Calculated properties

## Ag in Fm-3m, free-standing 1.19 nm thick (111) film, 5 atomic layers, with 6.9 N atoms/nm² adsorbed in an ordered layer on the top face
r2SCAN results
remark: magnetic here, unlike the bulk, perhaps spuriously; the adsorbed layer is unstable against desorbing as molecules
adsorbate height h_N measured from the film's topmost atom: 1.02 Å
shortest N–Ag adsorbate–substrate distance: 2.03 Å